Q: What does MACE-MPA-0 (machine-learned potential) give for GeSn₈C (Imm2, orthorhombic) (remark: without LO-TO splitting)?
A: The ω_max(Γ) is 364 1/cm.